At the DFT-r2SCAN level, monoclinic CsTl$_{3}$Pb$_{4}$Br$_{12}$ (space group Pm, monoclinic) (remark: doubtful: it includes the strain energy of another functional's geometry) shows an energy of mixing from CsPbBr3 and TlPbBr3 in the Pnma structure of 7.012 meV/atom.